compound, system, method, remark, "E(In at site) − E(In at mid-film), negative if favorable [eV per In]"
Pca2_1 ZrO₂ (001) slab in vacuum (6 cation layers), "c-axis polarization, 1×2 cell (53 Å²) containing 1 O vacancy and 2 In in place of Zr, the dopants in the outermost cation plane on the P+ side, with 2 OH⁻ adsorbed on P+ and 2 H⁺ on P−", r²SCAN on r²SCAN+rVV10 geometries, the same calculation in r2SCAN+rVV10 missed its lab check; includes a lasting rearrangement of the host; includes a rearrangement of a face with the dopants in the middle, -0.135
a free-standing (101) film of 6 cation layers cut from anatase (I41/amd) TiO2, "2×1 cell, bare, doped with 2 In for Ti and 1 O vacancy per 39 Å² cell, dopants in the outermost cation layer", r²SCAN+rVV10, this method missed its lab check, -0.276